Within r2SCAN+rVV10, SiC (110) [F-43m] on BaCu2Se2 (001) is found to have a work of separation of 1.85 J m⁻², a shortest nearest-neighbor distance across the interface of 1.96 angstrom and a dipole-induced potential shift at the interface of 0.170 eV.

NiAs (10-10) on YAlO3 (100) was studied in r2SCAN+rVV10 (remark: this method failed a lab check: work of separation), where its work of separation equals 0.691 J m⁻².

Within r2SCAN+rVV10 with HSE06 band edges, P-31m BaSb2O6(10-11) on Fm-3m SrO(100) is found to have a hole barrier from BaSb2O6 into SrO of -1.42 eV and an electron barrier from SrO into BaSb2O6 of -1.33 eV.

Within r2SCAN with HSE06 band edges, ZnS (001) with a Sr overlayer (remark: this method failed a lab check: a barrier's change between two contacts on one III–V crystal; this method failed a lab check: a barrier's change between two nitrides or other such compounds on Si or Ge) is found to have a Schottky barrier height for electrons of 1.64 eV and a Schottky barrier height for holes of 1.72 eV.

tetragonal MoO2 (100) on BaSe3 (100) was studied in r2SCAN+rVV10, where its shortest nearest-neighbor distance across the interface equals 2.44 angstrom and its dipole-induced potential shift at the interface equals 0.920 eV.

Pt (100) on NdS2 (010), lattice match 3 was studied in r2SCAN+rVV10, where its shortest nearest-neighbor distance across the interface equals 2.22 angstrom and its dipole-induced potential shift at the interface equals 1.79 eV.

Within r2SCAN+rVV10, Li2O (111) on RbPrSe2 (0001) is found to have a work of separation of 0.184 J m⁻², a shortest nearest-neighbor distance across the interface of 2.59 angstrom and a dipole-induced potential shift at the interface of 0.298 eV.

Within r2SCAN, zinc oxide (ZnO) is found to have a net magnetization of 0.00 μB/atom. In the lab, ZnO (P63mc) shows a saturation moment per atom of 0.0045 μB (298 K, defect-induced magnetism, 480 nm thick film, maximum versus thickness; bulk is diamagnetic, SQUID magnetometry).